Task: estimate the r2SCAN+rVV10 result for the etch step (*C)CH3 + H(g) → *C• + CH4(g) (H• breaking the last C-C back bond; once the site has reacted with 2 H2) on 2×1 dimer-reconstructed diamond(100) surface, one H per dimer atom (periodic surface cell, 1.01 nm² in area).
Answer: C-H separation at the saddle point (bond formed in the reaction) 1.82 angstrom, r‡(C-C), bond cleaved in the reaction 1.97 angstrom and lower bound on the magnitude of the transition-state imaginary frequency 868 cm⁻¹